initially bare monoclinic HfO2(-111), then modified (O replaced by 2 F: 5.3 per nm²), recoil ejection of HfF4 from the surface, kick along the outward normal to the group HfF4 as a whole with ligands that it shared with its neighbours, which has 3 Hf-O, 1 Hf-F and 4 F-Hf bonds to the surface and whose Hf lies 1.86 Å below the highest atom, 1.31 nm² cell at 0 K
functional: HSE06 on r2SCAN geometries
remark: not checked against measurements
frozen-atom removal energy (to take neutral HfF4 far away with every atom frozen): 15.62 eV